DFT results

With DFT (PBE), we obtain for CuBiOTe (space group P4/nmm) (remark: doubtful) a density of states within about 0.2 eV of the Fermi energy of 0.090 states/eV per atom.
Calculations on the (0001) surface of hcp La (space group P63/mmc) (6.0 Å film) with r2SCAN meta-GGA yield a density of states within about 0.2 eV of the Fermi energy of 1.483 states/eV per atom.
Calculations on the (110) surface plane of L10 PtNi (5.8 Å film) with DFT (PBE) yield a density of states within about 0.2 eV of the Fermi energy of 1.774 states/eV per atom, a spin polarization near EF of -40.52 % and a maximum atom-resolved spin moment of 0.864 Bohr magnetons.
Calculations on the (010) surface plane of triclinic Al4Mg (space group No. 2) (18.8 Å film) with PBE+D2 yield a density of states within about 0.2 eV of the Fermi energy of 0.404 states/eV per atom.
With DFT (PBEsol), we obtain for the (100) surface plane of orthorhombic SnSi2CGe2 (space group No. 44) (5.8 Å film) a density of states within about 0.2 eV of the Fermi energy of 0.305 states/eV per atom.
With DFT (PBEsol), we obtain for the (0001) surface plane of 4H-silver (space group No. 194) (12.1 Å film) a density of states within about 0.2 eV of the Fermi energy of 0.283 states/eV per atom.
With DFT (PBE), we obtain for the (10-10) surface plane of hexagonal Hg2Na (space group No. 191) (13.5 Å film) a density of states within about 0.2 eV of the Fermi energy of 0.375 states/eV per atom.
Calculations on the (010) surface plane of orthorhombic Mo3NbTaTi (space group No. 35) (6.8 Å film) with r2SCAN+rVV10 yield a density of states within about 0.2 eV of the Fermi energy of 1.104 states/eV per atom.
Calculations on the (110) surface of Ti (space group Fm-3m) (14.3 Å film) with DFT (PBEsol) yield a density of states within about 0.2 eV of the Fermi energy of 1.610 states/eV per atom.
With DFT (PBE), we obtain for LaPd2Sb2 (space group P4/nmm) a density of states within about 0.2 eV of the Fermi energy of 0.334 states/eV per atom.
Calculations on RuIr (space group P-6m2) with DFT (PBEsol) yield a density of states within about 0.2 eV of the Fermi energy of 0.862 states/eV per atom and a mean Fermi speed of 5.624 10⁵ m/s.
Calculations on the (010) surface plane of orthorhombic Al6CoIr5 (space group No. 65) (19.1 Å film) with DFT-LDA yield a density of states within about 0.2 eV of the Fermi energy of 0.297 states/eV per atom and a maximum atom-resolved spin moment of 0.000 Bohr magnetons.